| formula | system | functional | remark | integrated IR absorption intensity per cell, polarised along the surface normal [km/mol] |
|---|---|---|---|---|
| otherwise H-saturated Si(110) surface | band of the symmetric Si-H stretch of SiH3 bonded to Ge (2 modes per cell) at the reacting site after the step Si2H6(g) → SiH3* + SiH3* (at two bonded surface atoms (bare Ge and bare Ge)), in-plane cell area of 1.3 nm² | GGA-PBEsol | not checked against measurements; the product may have lower forms | 34 |